DFT results

Within BEEF-vdW, on RPBE's structures, the Ti3Ir2O10 (100) surface (Cmmm, No. 65) (slab: large) is found to have a BEEF-vdW-computed energy of adsorption for OOH of 3.61 eV.